Calculations on NaSn₂I₅ (#63) with DFT-r2SCAN yield an E_f of -0.73 eV/atom.

Calculations on MgP₂ (#92) with DFT-r2SCAN yield a ρ of 2.08 g cm⁻³, an energy above the lowest-energy combination of other phases of 60 meV/atom and a cohesive energy of 3.32 eV/atom.

Calculations on Tl₂HfO₃ (110) (#63) with r2SCAN+rVV10 yield a surface energy γ of 0.35 J m⁻².

With DFT-r2SCAN, we obtain for Ti₂Ni₄AlGe (#123) a ρ of 7.19 g cm⁻³, an energy above the lowest-energy combination of other phases of 73 meV/atom, a cohesive energy of 4.99 eV/atom and a total density of states (TDOS) at EF of 0.79 per eV per atom.

With DFT-r2SCAN, we obtain for Y₄Sc₃S₈ (#12) a bulk modulus of 88 GPa.

Calculations on La₁₀Mg₅Ga₂Ge₃O₂₉ (#1) with r2SCAN+U yield a bulk modulus of 153 GPa.

With DFT-HSE06, we obtain for Bi12PdTa2WO28 (P1) a calculated electronic band gap of 1.97 eV.

Calculations on LiCaCuSnS₄ (#82) with r2SCAN+rVV10 yield an E_f of -1.11 eV/atom.

With DFT-r2SCAN, we obtain for Ni₁₃Ir₈Al₂B₆ (#225) a G-modulus of 63 GPa and a Young modulus of 175 GPa.

Calculations on L21 Fe₂ZrSi with DFT-r2SCAN yield a calculated electronic band gap of 0.78 eV.

Calculations on Nb5CoGa2 (I4/mcm) with DFT-r2SCAN yield an average volume per atom of 16.4 A^3/atom.

With r2SCAN+rVV10, we obtain for CsHfSbTe (#160) a net magnetic moment μ of 0.00 μ_B/atom.

Experiment gives GeF2 (P212121) a formation enthalpy of -2.2745 eV/atom (298 K). With r2SCAN+rVV10, we obtain for GeF2 (P212121) an E_f of -2.20 eV/atom.

With r2SCAN+rVV10, we obtain for LiTiO₂F (#12) an average volume per atom of 10.5 A^3/atom.

Calculations on CsSnAsTe (#31) with r2SCAN+rVV10 yield an average volume per atom of 39.1 A^3/atom.

Calculations on Au3Ti8N6 (R-3m) with DFT-r2SCAN (remark: with spin-orbit coupling) yield an energy above the lowest-energy combination of other phases of 32 meV/atom.